Calculated properties

r2SCAN+rVV10 on rescaled r2SCAN geometries run on WSi2 (space group I4/mmm), interstitial F, most stable site, F taken from F2 gas (remark: not checked against measurements) finished: solution energy E_sol excluding zero-point energy = 2.81 eV, ΔE_sol (with r2SCAN ZPE correction) = 2.86 eV
BEEF-vdW on rev-vdW-DF2 geometries run on bare Ni(111) surface, ordered monolayer of the thiol C6H6S (R-SH → RS* + ½ H2, R = phenyl), 3.85 molecules per nm², 2 per cell (remark: not checked against measurements; a ring has leant over, and binds through its carbons) finished: reaction energy per molecule relative to the uncoated surface and gas-phase molecules (negative = favorable) = -1.17 eV
r2SCAN+rVV10 run on MgZnSe2 (space group P-4m2), Ru on Mg's site, an ordered alloy finished: Ru–Se nearest-neighbour bond length for charge +2 = 2.39 Å, ruthenium displacement from the lattice site in the +2 charge state = 0.01 Å, Ru–Se nearest-neighbour bond length for charge +1 = 2.44 Å, ruthenium displacement from the lattice site in the +1 charge state = 0.03 Å, Ru–Se nearest-neighbour bond length for charge 0 = 2.56 Å, ruthenium displacement from the lattice site in the 0 charge state = 0.00 Å
r²SCAN run on Mo2C (space group Pbcn), Cr on Mo's site (remark: not checked against measurements) finished: defect formation energy of dissolved Cr, chemical potentials fixed by bulk Cr and bulk Mo = 0.41 eV
PBE0-D3(BJ)//ωB97X-D3(BJ) run on gas-phase dissociation AlCl2(iPr-amd) → AlCl2 + iPr-amd, iPr-amd: N,N'-diisopropylacetamidinato (remark: not checked against measurements) finished: BDE(0 K) = 5.30 eV
harmonic transition-state theory on rev-vdW-DF2 run on SiH₂I₂* → SiH₂I* + I* on CoSi(100) (Co/Si-terminated) with 2.6 nm⁻² of preadsorbed acetylacetonate, 1.56 nm² cell, acac: acetylacetonate (remark: this method missed its lab check on clean surfaces' barriers) finished: log10 γ (reaction probability per gas-phase collision with the surface, no blocking by the layer, 300 °C) = 0.0
LAK run on interstitial O in a stack of amorphous HfO2 and amorphous SiO2 between TiN(001) electrodes with 1.7 more O per nm², 4.2 Å from the electrode's outer plane at interface 1 (with the amorphous HfO2), in the amorphous HfO2, 8.6×10¹³ per cm² (remark: one site in one model; the defect moves or rebonds away from this site; includes a wider rearrangement of the stack; only one void was searched; not checked against measurements) finished: formation energy at the Fermi energy of the electrode, using the O₂ molecule as the chemical potential reference = -4.21 eV
RPBE//r2SCAN+rVV10 run on initially bare hexagonal La₂O₃(0001) after adsorption of 1.7 HCl per nm², reaction HCl(g) → HCl(surface, split or whole), 1.20 nm² cell (remark: not checked against measurements) finished: mean reaction energy between zero coverage and this coverage = -1.31 eV, avg. reaction energy, initial coverage 0.8 nm⁻², final coverage as stated = -1.36 eV